DFT results

orthorhombic Be$_2$OTe (Cmmm)
functional: r2SCAN
formation energy per atom: -1.25 eV/atom

rhombohedral Bi$_2$O$_6$SrZr (R$\bar{3}$)
functional: PBEsol
elastic constant C$_{33}$: 117.7 GPa
elastic constant C$_{44}$: 39.45 GPa
VRH Poisson's ratio: 0.268
aggregate compressional wave velocity V$_P$: 4.291 km s⁻¹
transverse elastic wave velocity in the polycrystal: 2.415 km s⁻¹
Debye temperature from elastic wave velocities: 316.8 K